Simulation summary

Calculations on the reaction Si-O + H2O → Si-OH + H-O of one molecule with one Si-O bond in amorphous SiO2 of ordinary density, built by bond switching (at one 1.62 Å bond picked as typical, with the attacked Si bonded to 4 O, and the leaving O to 2 Si at an angle of 157° to the bond) with rev-vdW-DF2 on r2SCAN+rVV10 geometries (remark: not checked against measurements; the glass is a bond-switching model) yield a relative energy ΔE of the reactant complex (free gas + empty glass = 0) of -0.28 eV. With rev-vdW-DF2 on r2SCAN+rVV10 geometries, we obtain for the reaction B-O + HCl → B-Cl + H-O of one molecule with one B-O bond in borophosphosilicate glass with three B and two P to 14 Si (modelled as Si28B6P4O75) (at one 1.37 Å bond picked for a low transition state, with the attacked B bonded to 3 O, and the leaving O to 1 B and 1 Si at an angle of 127° to the bond) (remark: not checked against measurements; the glass is a bond-switching model) a relative energy ΔE of the reactant complex (free gas + empty glass = 0) of -0.17 eV. With PBE0-D3(BJ) on r2SCAN+rVV10 geometries, we obtain for the reaction Si-CH3 + NH3 → Si-NH2 + CH4 of one molecule with one Si-CH3 bond in porous organosilicate glass (SiCOH) with a CH3:Si ratio of 2:3 (Si₂₇C₁₈O₄₅H₅₄ model) (1.84 Å bond selected for a low-energy activated complex, first shell of 3 O and 1 C for the attacked Si, 3 H and 1 Si for the leaving C, Si–C–neighbor angles 109°, 112°, 112°) (remark: not checked against measurements; the glass is a bond-switching model) a relative energy ΔE of the reactant complex (free gas + empty glass = 0) of -0.30 eV. With PBE0-D3(BJ) on r2SCAN+rVV10 geometries, we obtain for the reaction B-N + H2O → B-OH + H-N of one molecule with one B-N bond in SiBCN (amorphous, 8 at% H, model formula Si₂₈B₂₄N₅₄C₈H₁₀) (representative site, bond length 1.49 Å, first shell of attacked B: 2 N + 1 C, first shell of leaving N: 1 B + 2 Si at 104° and 129° to the bond) (remark: not checked against measurements; the glass is a bond-switching model; this glass's gap and easiest reactions may be those of defects) a relative energy ΔE of the reactant complex (free gas + empty glass = 0) of -0.69 eV. Calculations on the reaction Si-Si + H2O → Si-OH + H-Si of one molecule with one Si-Si bond in hydrogenated amorphous silicon carbide (SiC:H) with 42% H (modelled as Si40C44H60) (at one 2.4 Å bond picked for a low transition state, with the attacked Si bonded to 3 C and 1 Si, and the leaving Si to 3 C and 1 Si at angles of 96°, 101° and 118° to the bond) with PBE0-D3(BJ) on r2SCAN+rVV10 geometries (remark: not checked against measurements; the glass is a bond-switching model) yield a relative energy ΔE of the reactant complex (free gas + empty glass = 0) of -0.37 eV. With r2SCAN+rVV10, we obtain for the reaction Si-H + HF → Si-F + H2 of one molecule with one Si-H bond in amorphous H₁₂Si₁₀₈ (a-Si:H, 10 at.% H) (for a typical Si–H bond of 1.5 Å, d(Si–H) = 1.50 Å and d(Si–Si) = 2.35, 2.36, 2.36 Å at the attacked Si, departing H coordinated to 1 Si) (remark: not checked against measurements; a learned potential made the glass; some cells of the glass have a lower form) a relative energy ΔE of the reactant complex (free gas + empty glass = 0) of -0.23 eV. Calculations on the reaction Si-N + NH3 → Si-NH2 + H-N of one molecule with one Si-N bond in glassy Si₂N₂O (one typical bond, r = 1.72 Å, θ(Si–N–Si) = 118°/128° to it, nearest neighbors of attacked Si: 4 N, of leaving N: 3 Si) with r2SCAN+rVV10 (remark: not checked against measurements; a learned potential made the glass) yield a relative energy ΔE of the reactant complex (free gas + empty glass = 0) of 0.71 eV. Calculations on the reaction Si-N + H2O → Si-OH + H-N of one molecule with one Si-N bond in hydrogenated amorphous silicon carbonitride (SiCN:H) with 21% H (modelled as Si46N32C26H28) (at one 1.81 Å bond picked as typical, with the attacked Si bonded to 3 N and 1 C, and the leaving N to 3 Si at angles of 113° and 121° to the bond) with PBE0-D3(BJ) on r2SCAN+rVV10 geometries (remark: not checked against measurements; the glass is a bond-switching model; other bonds change too; this glass's gap and easiest reactions may be those of defects) yield a relative energy ΔE of the reactant complex (free gas + empty glass = 0) of -0.39 eV. With PBE0-D3(BJ) on r2SCAN+rVV10 geometries, we obtain for the reaction Si-O + HCl → Si-Cl + H-O of one molecule with one Si-O bond in amorphous Si₃₆O₇₅H₆ cell representing SiO₂ with one OH per six silicon atoms (single 1.61 Å bond picked for low TS energy, attacked Si 4-fold coordinated by O, leaving O 2-fold coordinated by Si, bond angle at that O 140°) (remark: not checked against measurements; the glass is a bond-switching model) a relative energy ΔE of the reactant complex (free gas + empty glass = 0) of -0.46 eV. Calculations on the reaction Si-CH3 + CH3OH → Si-OCH3 + CH4 of one molecule with one Si-CH3 bond in hydrogenated amorphous silicon carbonitride (a-SiCN:H, 39 at.% H, Si₃₆N₂₂C₂₈H₅₄ cell) (1.86 Å bond selected for a low-energy activated complex, first shell of 2 N and 2 C for the attacked Si, 3 H and 1 Si for the leaving C, Si–C–neighbor angles 110°, 111°, 112°) with r2SCAN on r2SCAN+rVV10 geometries (remark: not checked against measurements; the glass is a bond-switching model) yield a relative energy ΔE of the reactant complex (free gas + empty glass = 0) of -0.15 eV. With PBE0-D3(BJ) on r2SCAN+rVV10 geometries, we obtain for the reaction Si-N + HF → Si-F + H-N of one molecule with one Si-N bond in glassy Si₄O₅N₂ (one site picked for a low-lying TS, d(Si–N) = 1.62 Å, ∠Si–N–Si = 142°, attacked Si bound to 3 N + 1 O, leaving N to 2 Si) (remark: not checked against measurements; a learned potential made the glass) a relative energy ΔE of the reactant complex (free gas + empty glass = 0) of -0.48 eV. With r2SCAN+rVV10, we obtain for the reaction Si-C + HCl → Si-Cl + H-C of one molecule with one Si-C bond in OSG (SiCOH) with a Si-CH₂-Si to Si-O-Si ratio of 1:3 (Si₃₂C₁₆O₄₈H₃₂ cell) (scission of one 1.9 Å bond chosen for its low-energy product, with 1 O and 3 C around the attacked silicon and 2 H and 2 Si around the leaving carbon, whose other bonds lie 108°, 109° and 117° from it) (remark: not checked against measurements; the glass is a bond-switching model) a relative energy ΔE of the reactant complex (free gas + empty glass = 0) of -0.24 eV. Calculations on the reaction Si-O + HBr → Si-Br + H-O of one molecule with one Si-O bond in PSG with a cation fraction P/(P + Si) of 1/9 (model Si₃₂P₄O₇₄) (site selected as typical, Si–O distance 1.62 Å, first shell of 4 O for the attacked Si and 2 Si for the leaving O, Si–O–Si = 148°) with r2SCAN+rVV10 (remark: not checked against measurements; the glass is a bond-switching model) yield a relative energy ΔE of the reactant complex (free gas + empty glass = 0) of 0.94 eV. Calculations on the reaction Hf-N + NH3 → Hf-NH2 + H-N of one molecule with one Hf-N bond in glassy Hf₂Si₂O₅N₂ (one typical bond, r = 2.38 Å, θ(Hf–N–X) = 94°/96°/141°, nearest neighbors of attacked Hf: 4 O and 2 N, of leaving N: 2 Si and 2 Hf) with rev-vdW-DF2 on r2SCAN+rVV10 geometries (remark: not checked against measurements; a learned potential made the glass; the search is unsure in glasses with a metal) yield a relative energy ΔE of the reactant complex (free gas + empty glass = 0) of 0.16 eV. Calculations on the reaction Si-CH3 + H2 → Si-H + CH4 of one molecule with one Si-CH3 bond in organosilicate glass (SiCOH) with one methyl group to each Si (modelled as Si22C22O33H66) (at one 1.86 Å bond picked for a low transition state, with the attacked Si bonded to 2 O and 2 C, and the leaving C to 3 H and 1 Si at angles of 110°, 111° and 112° to the bond) with r2SCAN on r2SCAN+rVV10 geometries (remark: not checked against measurements; the glass is a bond-switching model) yield a relative energy ΔE of the reactant complex (free gas + empty glass = 0) of 0.01 eV. Calculations on the reaction Al-O + HF → Al-F + H-O of one molecule with one Al-O bond in glassy Al₂SiO₅ (one typical bond, r = 1.75 Å, θ(Al–O–Al) = 93°/146° to it, nearest neighbors of attacked Al: 4 O, of leaving O: 3 Al) with PBE0-D3(BJ) on r2SCAN+rVV10 geometries (remark: not checked against measurements; a learned potential made the glass; the search is unsure in glasses with a metal) yield a relative energy ΔE of the reactant complex (free gas + empty glass = 0) of -0.53 eV. Calculations on the reaction Ca-O + H2O → Ca-OH + H-O of one molecule with one Ca-O bond in glassy CaMgSi₂O₆ (at one 2.36 Å bond picked as typical, with the attacked Ca bonded to 6 O, and the leaving O to 1 Si, 1 Mg and 1 Ca at angles of 104° and 129° to the bond) with r2SCAN on r2SCAN+rVV10 geometries (remark: not checked against measurements; a learned potential made the glass; other bonds change too; the search is unsure in glasses with a metal) yield a relative energy ΔE of the reactant complex (free gas + empty glass = 0) of -0.83 eV. With r2SCAN on r2SCAN+rVV10 geometries, we obtain for the reaction Si-O + H2O → Si-OH + H-O of one molecule with one Si-O bond in glassy La₂Si₂O₇ (for a representative 1.6 Å bond between the Si under attack (bound to 4 O) and the leaving-group O (bound to 1 Si and 2 La, at 124° and 134° to the bond)) (remark: not checked against measurements; a learned potential made the glass; other bonds change too; the search is unsure in glasses with a metal) a relative energy ΔE of the reactant complex (free gas + empty glass = 0) of -0.42 eV. With rev-vdW-DF2 on r2SCAN+rVV10 geometries, we obtain for the reaction La-O + H2O → La-OH + H-O of one molecule with one La-O bond in amorphous LaAlO3 (at one 2.5 Å bond picked for a low transition state, with the attacked La bonded to 6 O, and the leaving O to 1 Al and 3 La at angles of 91°, 111° and 141° to the bond) (remark: not checked against measurements; a learned potential made the glass; other bonds change too; the search is unsure in glasses with a metal) a relative energy ΔE of the reactant complex (free gas + empty glass = 0) of -0.72 eV. Calculations on the reaction Si-O + HF → Si-F + H-O of one molecule with one Si-O bond in SiOCN (amorphous, 11 at% H, model formula Si₄₀O₄₀N₁₈C₁₀H₁₄) (attack on one representative Si center with 2 O, 1 N and 1 C neighbors, breaking its 1.66 Å bond to the O that bridges 2 Si at 120°) with PBE0-D3(BJ) on r2SCAN+rVV10 geometries (remark: not checked against measurements; the glass is a bond-switching model) yield a relative energy ΔE of the reactant complex (free gas + empty glass = 0) of -0.43 eV. With r2SCAN on r2SCAN+rVV10 geometries, we obtain for the reaction Hf-O + CH3OH → Hf-OCH3 + H-O of one molecule with one Hf-O bond in glassy HfO₂ (a single bond of length 2.4 Å selected for low TS energy, target Hf bound to 6 O, departing O bound to 4 Hf at 88°, 122° and 132° from the bond) (remark: not checked against measurements; a learned potential made the glass; other bonds change too; the search is unsure in glasses with a metal) a relative energy ΔE of the reactant complex (free gas + empty glass = 0) of 0.38 eV. Calculations on the reaction Si-O + H2O → Si-OH + H-O of one molecule with one Si-O bond in 7 at.% F-doped silica glass (SiOF) modeled as Si₃₆F₈O₆₈ (site selected as typical, Si–O distance 1.63 Å, first shell of 4 O for the attacked Si and 2 Si for the leaving O, Si–O–Si = 130°) with r2SCAN+rVV10 (remark: not checked against measurements; the glass is a bond-switching model) yield a relative energy ΔE of the reactant complex (free gas + empty glass = 0) of 0.25 eV. With rev-vdW-DF2 on r2SCAN+rVV10 geometries, we obtain for the reaction Al-O + H2O → Al-OH + H-O of one molecule with one Al-O bond in glassy Al₃O₃N (single site selected for low E_TS, d(Al–O) = 1.74 Å, attacked Al bonded to 3 O + 1 N, leaving O to 3 Al, ∠Al–O–Al = 117° and 126° from this bond) (remark: not checked against measurements; a learned potential made the glass; other bonds change too; the search is unsure in glasses with a metal) a relative energy ΔE of the reactant complex (free gas + empty glass = 0) of -0.27 eV. With rev-vdW-DF2 on r2SCAN+rVV10 geometries, we obtain for the reaction Hf-O + H2O → Hf-OH + H-O of one molecule with one Hf-O bond in glassy HfSiO₄ (one typical bond, r(Hf–O) = 1.98 Å, CN(attacked Hf) = 6 O, CN(leaving O) = 1 Si + 1 Hf, θ at O = 134° relative to the bond) (remark: not checked against measurements; a learned potential made the glass; other bonds change too; the search is unsure in glasses with a metal) a relative energy ΔE of the reactant complex (free gas + empty glass = 0) of -1.07 eV. With r2SCAN+rVV10, we obtain for the reaction Si-H + NH3 → Si-NH2 + H2 of one molecule with one Si-H bond in SiN:H (amorphous, H content 20 at.%, model Si₄₄N₆₂H₂₆) (at one typical bond of length 1.48 Å, where the Si under attack is bound to H at 1.48 Å and three N at 1.73, 1.74 and 1.81 Å, and the departing H to 1 Si) (remark: not checked against measurements; the glass is a bond-switching model; includes a lasting rearrangement of the glass) a relative energy ΔE of the reactant complex (free gas + empty glass = 0) of -0.23 eV. Calculations on the reaction Zr-O + H2O → Zr-OH + H-O of one molecule with one Zr-O bond in amorphous ZrSiO4 (at one 2.02 Å bond picked for a low product, with the attacked Zr bonded to 6 O, and the leaving O to 3 Zr at angles of 92° and 159° to the bond) with rev-vdW-DF2 on r2SCAN+rVV10 geometries (remark: not checked against measurements; a learned potential made the glass; other bonds change too; the search is unsure in glasses with a metal) yield a relative energy ΔE of the reactant complex (free gas + empty glass = 0) of -0.88 eV. With rev-vdW-DF2 on r2SCAN+rVV10 geometries, we obtain for the reaction B-O + H2O → B-OH + H-O of one molecule with one B-O bond in borosilicate glass with an atomic ratio B:Si = 4:15 (modeled as Si₃₀B₈O₇₂) (scission of one 1.37 Å bond chosen for its low-energy product, with 3 O around the attacked boron and 2 B subtending 130° at the leaving oxygen) (remark: not checked against measurements; the glass is a bond-switching model) a relative energy ΔE of the reactant complex (free gas + empty glass = 0) of -0.44 eV. Calculations on the reaction Si-N + H2O → Si-OH + H-N of one molecule with one Si-N bond in silicon-rich amorphous SiN:H containing 13 at.% hydrogen (modeled as Si₅₂N₅₆H₁₆) (one typical bond, r = 1.71 Å, θ(Si–N–Si) = 105°/117° to it, nearest neighbors of attacked Si: 4 N, of leaving N: 3 Si) with r2SCAN on r2SCAN+rVV10 geometries (remark: not checked against measurements; the glass is a bond-switching model) yield a relative energy ΔE of the reactant complex (free gas + empty glass = 0) of -0.27 eV. Calculations on the reaction Si-Si + HF → Si-F + H-Si of one molecule with one Si-Si bond in SiOₓ glass (x = 1.5, simulated as Si₄₄O₆₆) (cleaving one typical 2.32 Å bond, attacked Si center with 3 O and 1 Si ligands, leaving Si with 2 O and 2 Si, angles to the bond at the leaving atom 97°, 109° and 130°) with r2SCAN+rVV10 (remark: not checked against measurements; the glass is a bond-switching model) yield a relative energy ΔE of the reactant complex (free gas + empty glass = 0) of -0.13 eV. With rev-vdW-DF2 on r2SCAN+rVV10 geometries, we obtain for the reaction Nb-O + H2O → Nb-OH + H-O of one molecule with one Nb-O bond in amorphous Nb2O5 (at one 2.05 Å bond picked as typical, with the attacked Nb bonded to 7 O, and the leaving O to 2 Nb at an angle of 110° to the bond) (remark: not checked against measurements; a learned potential made the glass; other bonds change too; the search is unsure in glasses with a metal) a relative energy ΔE of the reactant complex (free gas + empty glass = 0) of -0.76 eV. Calculations on the reaction Mg-O + H2O → Mg-OH + H-O of one molecule with one Mg-O bond in glassy MgSiO₃ (at one 1.97 Å bond picked for a low transition state and for a low product, with the attacked Mg bonded to 4 O, and the leaving O to 1 Si and 2 Mg at angles of 91° and 141° to the bond) with rev-vdW-DF2 on r2SCAN+rVV10 geometries (remark: not checked against measurements; a learned potential made the glass; other bonds change too; the search is unsure in glasses with a metal) yield a relative energy ΔE of the reactant complex (free gas + empty glass = 0) of -1.37 eV.